Calculated properties

Task: estimate the PBEsol+DMFT result for B2 TiRu [Pm-3m, No. 221].
Answer: long-time d-shell moment in the paramagnet (maximum over sites) 0.000 μB, largest unscreened (instantaneous) d-shell local moment 1.556 μB and quasiparticle mass renormalization 1.115

Task: estimate the PBEsol+DMFT result for intermetallic MgScNiCu [F-43m, No. 216].
Answer: long-time d-shell moment in the paramagnet (maximum over sites) 0.075 μB, largest unscreened (instantaneous) d-shell local moment 0.956 μB and quasiparticle mass renormalization 1.106

Task: estimate the PBEsol+DMFT result for PdSe₂F [C222₁, No. 20] (+1% uniaxial strain along [100]).
Answer: long-time d-shell moment in the paramagnet (maximum over sites) 0.146 μB, largest unscreened (instantaneous) d-shell local moment 1.004 μB and quasiparticle mass renormalization 1.180

Q: What does PBEsol+DMFT give for WRu₃C₄ (tungsten ruthenium carbide) [R3m, No. 160]?
A: The long-time d-shell moment in the paramagnet (maximum over sites) is 0.000 μB, the largest unscreened (instantaneous) d-shell local moment is 1.524 μB and the quasiparticle mass renormalization is 1.087.

Task: estimate the PBEsol+DMFT result for Ti₃VC₂P₂ [P3m1, No. 156].
Answer: long-time d-shell moment in the paramagnet (maximum over sites) 0.173 μB, largest unscreened (instantaneous) d-shell local moment 1.787 μB and quasiparticle mass renormalization 1.144

Q: What does PBEsol+DMFT give for LaRh₂AsP [I4mm, No. 107]?
A: The long-time d-shell moment in the paramagnet (maximum over sites) is 0.111 μB, the largest unscreened (instantaneous) d-shell local moment is 1.215 μB and the quasiparticle mass renormalization is 1.086.

Task: estimate the PBEsol+DMFT result for YFe₂Ga₂C (yttrium iron gallium carbide) [P4/mmm, No. 123].
Answer: long-time d-shell moment in the paramagnet (maximum over sites) 0.431 μB, largest unscreened (instantaneous) d-shell local moment 1.785 μB and quasiparticle mass renormalization 1.416

Q: What does PBEsol+DMFT give for VWSi₂C₄ [P3m1, No. 156] (on the lattice of NbWSi2C4)?
A: The long-time d-shell moment in the paramagnet (maximum over sites) is 0.094 μB, the largest unscreened (instantaneous) d-shell local moment is 1.688 μB and the quasiparticle mass renormalization is 1.063.

Task: estimate the PBEsol+DMFT result for NiCoO2 [R-3m].
Answer: long-time d-shell moment in the paramagnet (maximum over sites) 0.522 μB, largest unscreened (instantaneous) d-shell local moment 1.091 μB and quasiparticle mass renormalization 2.850

Q: What does PBEsol+DMFT give for Co2Pt2NiAl [P4mm]?
A: The long-time d-shell moment in the paramagnet (maximum over sites) is 1.415 μB, the largest unscreened (instantaneous) d-shell local moment is 1.839 μB and the quasiparticle mass renormalization is 2.510.

Task: estimate the PBEsol+DMFT result for intermetallic Sc₂NiZn [P4/mmm, No. 123].
Answer: long-time d-shell moment in the paramagnet (maximum over sites) 0.070 μB, largest unscreened (instantaneous) d-shell local moment 1.020 μB and quasiparticle mass renormalization 1.078

Task: estimate the PBEsol+DMFT result for ordered W₀.₅Mo₀.₅Ru₃ [P-6m2, No. 187].
Answer: long-time d-shell moment in the paramagnet (maximum over sites) 0.123 μB, largest unscreened (instantaneous) d-shell local moment 1.776 μB and quasiparticle mass renormalization 1.160

Q: What does PBEsol+DMFT give for CrP₂ (chromium phosphide) [P-6m2, No. 187]?
A: The long-time d-shell moment in the paramagnet (maximum over sites) is 0.069 μB and the largest unscreened (instantaneous) d-shell local moment is 1.896 μB.

Q: What does PBEsol+DMFT give for WHfMoO₆ (tungsten hafnium molybdenum oxide) [P312, No. 149]?
A: The long-time d-shell moment in the paramagnet (maximum over sites) is 1.632 μB, the largest unscreened (instantaneous) d-shell local moment is 2.199 μB and the quasiparticle mass renormalization is 2.636.

Task: estimate the PBEsol+DMFT result for intermetallic Sc₃Pd₂Zn [P4/mmm, No. 123].
Answer: long-time d-shell moment in the paramagnet (maximum over sites) 0.019 μB, largest unscreened (instantaneous) d-shell local moment 0.738 μB and quasiparticle mass renormalization 1.004

Task: estimate the PBEsol+DMFT result for Ta₂Mo₂CN₃ [Pmm2, No. 25].
Answer: long-time d-shell moment in the paramagnet (maximum over sites) 0.070 μB, largest unscreened (instantaneous) d-shell local moment 1.685 μB and quasiparticle mass renormalization 1.077

Task: estimate the PBEsol+DMFT result for intermetallic Pt₅Ni [Amm2, No. 38].
Answer: long-time d-shell moment in the paramagnet (maximum over sites) 0.472 μB, largest unscreened (instantaneous) d-shell local moment 1.061 μB and quasiparticle mass renormalization 1.282

Q: What does PBEsol+DMFT give for TiGe (titanium germanide) [Pnma, No. 62]?
A: The long-time d-shell moment in the paramagnet (maximum over sites) is 0.076 μB, the largest unscreened (instantaneous) d-shell local moment is 1.645 μB and the quasiparticle mass renormalization is 1.160.

Task: estimate the PBEsol+DMFT result for LiAg3TiSe4 [P-43m].
Answer: long-time d-shell moment in the paramagnet (maximum over sites) 0.020 μB and largest unscreened (instantaneous) d-shell local moment 1.533 μB

Task: estimate the PBEsol+DMFT result for MgV₂S₆ (magnesium vanadium sulfide) [C2/m, No. 12].
Answer: long-time d-shell moment in the paramagnet (maximum over sites) 0.000 μB and largest unscreened (instantaneous) d-shell local moment 1.708 μB

Task: estimate the PBEsol+DMFT result for intermetallic Fe₂Ga [I4/mcm, No. 140].
Answer: long-time d-shell moment in the paramagnet (maximum over sites) 1.900 μB, largest unscreened (instantaneous) d-shell local moment 2.403 μB and quasiparticle mass renormalization 4.353

Task: estimate the PBEsol+DMFT result for Ta5V2 [R-3m].
Answer: long-time d-shell moment in the paramagnet (maximum over sites) 0.539 μB, largest unscreened (instantaneous) d-shell local moment 1.924 μB and quasiparticle mass renormalization 1.233

Task: estimate the PBEsol+DMFT result for YCo₃B₂ (yttrium cobalt boride) [P6/mmm, No. 191] (at 20 GPa).
Answer: long-time d-shell moment in the paramagnet (maximum over sites) 0.107 μB, largest unscreened (instantaneous) d-shell local moment 1.396 μB and quasiparticle mass renormalization 1.281

Task: estimate the PBEsol+DMFT result for Mg₂Cu₃S₄Te [R3m, No. 160].
Answer: long-time d-shell moment in the paramagnet (maximum over sites) 0.038 μB, largest unscreened (instantaneous) d-shell local moment 0.537 μB and quasiparticle mass renormalization 1.030

Task: estimate the PBEsol+DMFT result for intermetallic SrNb₂Ir₂ [I4/mmm, No. 139].
Answer: long-time d-shell moment in the paramagnet (maximum over sites) 0.112 μB, largest unscreened (instantaneous) d-shell local moment 1.748 μB and quasiparticle mass renormalization 1.078

Task: estimate the PBEsol+DMFT result for intermetallic MnCo₃ [Pm-3m, No. 221].
Answer: long-time d-shell moment in the paramagnet (maximum over sites) 2.988 μB and largest unscreened (instantaneous) d-shell local moment 3.329 μB

Q: What does PBEsol+DMFT give for Hf2Rh [P-3m1]?
A: The long-time d-shell moment in the paramagnet (maximum over sites) is 0.029 μB, the largest unscreened (instantaneous) d-shell local moment is 1.251 μB and the quasiparticle mass renormalization is 1.020.

Task: estimate the PBEsol+DMFT result for MgZrFe4 [F-43m].
Answer: long-time d-shell moment in the paramagnet (maximum over sites) 1.282 μB, largest unscreened (instantaneous) d-shell local moment 2.141 μB and quasiparticle mass renormalization 2.977

Q: What does PBEsol+DMFT give for HfV3CN3 [Amm2]?
A: The long-time d-shell moment in the paramagnet (maximum over sites) is 0.310 μB, the largest unscreened (instantaneous) d-shell local moment is 1.774 μB and the quasiparticle mass renormalization is 1.430.

Task: estimate the PBEsol+DMFT result for intermetallic ScCoPtAg [Pmmm, No. 47].
Answer: long-time d-shell moment in the paramagnet (maximum over sites) 0.877 μB, largest unscreened (instantaneous) d-shell local moment 1.569 μB and quasiparticle mass renormalization 2.479

Task: estimate the PBEsol+DMFT result for Rb₂CuBr₃Cl [Amm2, No. 38] (remark: not the ground state).
Answer: long-time d-shell moment in the paramagnet (maximum over sites) 0.065 μB, largest unscreened (instantaneous) d-shell local moment 0.365 μB and quasiparticle mass renormalization 1.019

Q: What does PBEsol+DMFT give for YRhC₂ (yttrium rhodium carbide) [C2, No. 5]?
A: The long-time d-shell moment in the paramagnet (maximum over sites) is 0.023 μB, the largest unscreened (instantaneous) d-shell local moment is 1.248 μB and the quasiparticle mass renormalization is 1.044.